Task: estimate the HSE06 at r2SCAN's lattice result for Ag on the Zn site paired with a Li interstitial defect (Ag$_{Zn}$–Li$_{i}$) in wurtzite zinc(II) oxide (space group P6$_3$mc) (charge 0, Cs symmetry).
Answer: mean separation of the defect's lithium atom from 2 neighbouring oxygen atoms 1.823 Å